Calculated properties

## Bi1 Cd1 [R3̄m, no. 166]
r²SCAN results
net magnetic moment μ: 0.00 μB per atom

## Cd1 Mg1 Se2 [I4̄2d, no. 122]
r2SCANh results
net magnetic moment μ: 0.00 μB per atom

## NbO₂ (niobium dioxide) [I4₁/a, no. 88]
r²SCAN results
net magnetic moment μ: 0.00 μB per atom

## Li4YCl5 [P63/mmc]
r²SCAN results
net magnetic moment μ: 0.00 μB per atom